DFT results

| Compound | Symmetry | Case | Method | net spin magnetisation per cell [μB] | max. atomic spin moment ms [μB] |
|---|---|---|---|---|---|
| KN2O2SF5 | P21/m, no. 11 | Cl incorporated on the S sublattice (ClS), sublattice concentration 1/4 | r2SCAN+D3(BJ) | 1 | 0.382 |
| MgY2SiO6 | R-3 | neutral Si vacancy, 40-atom cell | r2SCAN+D3(BJ) | 4 | 0.536 |